Calculated properties

[DFT-PBE] Ga2ScN3 (P6_3mc): computed band gap = 2.08 eV
[HSE06@PBE] HfSnS4 (P-3m1), -0.5% uniaxial strain along [11-20]: computed band gap = 1.81 eV
[DFT-PBEsol] Nb2AsP (Imm2), under biaxial strain of -1% in the (100) plane: computed band gap = 0.00 eV
[TASK] ScVAs2Br2 (Pm), +1.5% uniaxial strain along [010], other dimensions held: computed band gap = 0.95 eV
[DFT-r2SCAN] TiSiC2 (P3m1), ε_biax = +3.6% in the (0001) plane, all other strains zero: computed band gap = 1.49 eV
[GW (G0W0@PBE)] rhombohedral BaTiO3 (R3m), +3% biaxial strain in the (0001) plane: computed band gap = 4.51 eV [experiment: unstrained BaTiO3 (perovskite, P4mm): band gap = 3.3 eV (approximate)]
[DFT-PBE] AgIn2Sn (Cmmm): computed band gap = 0.00 eV
[DFT-PBEsol] TiPdSi2 (P2_1/m), under an applied pressure of 6 GPa: computed band gap = 0.00 eV
[HSEsol] VNbO4 (I-4m2), ferromagnetic (110) planes stacked antiferromagnetically: computed band gap = 0.44 eV
[RPBE] Cd4SSeTe2 (Pm), under biaxial strain of +2.4% in the (001) plane (remark: doubtful: so small a gap may close between the k-points): computed band gap = 0.03 eV
[DFT-PBEsol] HfTiSi2 (Pmn2_1), -1% [100] uniaxial strain: computed band gap = 0.00 eV
[PBE0@PBE] W2Se3Te, free-standing 2D crystal, uniaxial strain ε_yy = +0.75%, y in-plane and ⊥ shortest lattice vector: computed band gap = 2.49 eV